Simulation summary

At the Meep, on r2SCAN level, HoGa [Cmcm] (gap: HSE06, wavelength: 210, period: 100, width: 30, height: 150) shows a wire grid's extinction ratio at 210 nm of 24.1 dB and a wire grid's transmittance at 210 nm of 38 %.